Calculated properties

According to HSE, ZnBa2H2O2 (I4/mmm, No. 139) has a formation energy of -1.44 eV/atom.
According to r²SCAN, strontium silver telluride (Sr6Ag3Te8) (R-3m, No. 166) has a formation energy of -1.05 eV/atom.
At the r²SCAN level, HfGe7O16 (Fmmm) shows a formation energy of -2.01 eV/atom.
According to r²SCAN+rVV10, P4S3I2 (Pnma) has a formation energy of -0.15 eV/atom.
According to r²SCAN+rVV10, LiWO3 (P21/c) has a formation energy of -2.31 eV/atom.
According to r²SCAN, cesium calcium zirconium telluride (Cs2CaZrTe4) (P2/m, No. 10) has a formation energy of -1.39 eV/atom.
At the r²SCAN+U level, cerium copper thorium oxide (Ce5Cu2Th2O16) (Fddd, No. 70) shows a formation energy of -3.38 eV/atom.
At the r²SCAN level, MgHf4C3N2 (R-3m) shows a formation energy of -1.29 eV/atom.
According to r²SCAN+U, pyrochlore yttrium hafnate (Fd-3m, No. 227) has a formation energy of -3.93 eV/atom.
At the r²SCAN+rVV10 level, Ca3SiO (C2/c, No. 15) shows a formation energy of -1.52 eV/atom.
According to r²SCAN+rVV10, beryllium tin fluoride (BeSnF4) (R3, No. 146) has a formation energy of -2.94 eV/atom.
According to r²SCAN, the Sc-Pt compound ScPt (P6_3/mmc, No. 194) has a formation energy of -1.22 eV/atom. When ScPt (phase not stated) is measured, the formation enthalpy is -209.6 kJ/mol (298 K, high temperature calorimetry).
According to HSE06+D3, N8H32ClO32I7 (P1, No. 1) has a formation energy of -0.39 eV/atom.
According to r²SCANh, cubic CdO2 (Pa-3) has a formation energy of -0.66 eV/atom.
According to r²SCAN, SrCa3CdO5 (R3m) has a formation energy of -2.77 eV/atom.
At the r²SCAN+rVV10 level, HgGaS2Cl (I-4) shows a formation energy of -0.72 eV/atom.
At the r²SCAN level, lutetium scandium hafnium nitride (Lu7ScHf6N14) (P1, No. 1) shows a formation energy of -2.05 eV/atom.
According to r²SCAN, AlMg2Ca2LiN4 (C2/m, No. 12) has a formation energy of -1.07 eV/atom.
At the r²SCAN+rVV10 level, anhydrite (calcium sulfate) shows a formation energy of -2.45 eV/atom. When CaSO4 (Cmcm) is measured, the formation enthalpy is -1434.1 kJ/mol, or -2.4772 eV/atom (orthorhombic, 298 K).
At the HSE level, delafossite LaCuO2 (R-3m) shows a formation energy of -2.43 eV/atom.
At the r²SCAN+rVV10 level, magnesium indium chloride (Mg3In2Cl8) (P6_3/mmc, No. 194) shows a formation energy of -1.81 eV/atom.
At the r²SCAN level, Cr2SbO6 (P42/mnm) shows a formation energy of -2.03 eV/atom.
According to r²SCAN+rVV10, GdCuHg2Cd12S16 (I-42m) has a formation energy of -0.77 eV/atom.
At the r²SCAN level, HfTiIr6 (Fm-3m) shows a formation energy of -0.80 eV/atom.
At the r²SCAN+U level, vanadium tungsten molybdenum oxide (V4WMo3O22) (Cc, No. 9) shows a formation energy of -2.10 eV/atom.
According to r²SCAN+rVV10, Se8S (C2, No. 5) has a formation energy of 0.01 eV/atom.
At the GGA-PBEsol level, the Mg-Pt-Hg-Ga compound Mg3Pt6HgGa2 (I4/mmm, No. 139) shows a formation energy of -0.67 eV/atom.
At the r²SCAN+rVV10 level, Ba2N (dibarium nitride) (R3m, No. 160) shows a formation energy of -0.52 eV/atom.
At the r²SCAN level, Cd2Si2AsP3 (C2, No. 5) shows a formation energy of -0.27 eV/atom.
According to r²SCAN, AcAl2N3 (Cmc21) has a formation energy of -1.51 eV/atom.
At the r²SCAN level, the Li-Cu-Al compound LiCuAl (P3m1, No. 156) shows a formation energy of -0.24 eV/atom.
At the r²SCAN+rVV10 level, Rb2KMg2F7 (I4/mmm) shows a formation energy of -3.50 eV/atom.